First-principles data

Calculations on a surface Hf atom (bonded to 6 O, and to Cl of the adsorbate; 1.4 Å below the adsorbate-free surface's top heavy atom) beside reacted MoOCl4 (split into Cl3MoO (on O) and Cl (on Hf)) on amorphous HfO₂ with a surface OH density of 6.7 nm⁻² (coverage 0.84 per nm²) with HSE06 ΔSCF on r2SCAN+rVV10 geometries (remark: its lab check passed, but had no case like this; one small patch, and a learned potential made the glass; its calibration, in a metal, may not carry over; other products may be lower; less sure for a transition metal in a compound) yield a core-level Hf 4f7/2 binding energy (from the vacuum level of the adsorbate-free surface, calibrated to one measured line) of 21.34 eV.
Calculations on a Hf atom (in Cl2HHfO; bonded to O and 2 Cl, and to 2 O of the surface) of the adsorbed product of the step O-HfCl3* + H2O → O-HfCl2(OH)* + HCl (earlier: HfCl4 binds at O-H and loses Cl as HCl) on (101) face of alpha-cristobalite SiO₂ carrying 4.9 hydroxyls per square nanometre as single silanols (coverage 0.61 per nm²) with PBEsol ΔSCF on r2SCAN+rVV10 geometries (remark: its lab check passed, but had no case like this; its calibration, in a metal, may not carry over; the product may have lower forms; less sure for a transition metal in a compound) yield a core-level Hf 4f7/2 binding energy (from the vacuum level of the adsorbate-free surface, calibrated to one measured line) of 22.91 eV.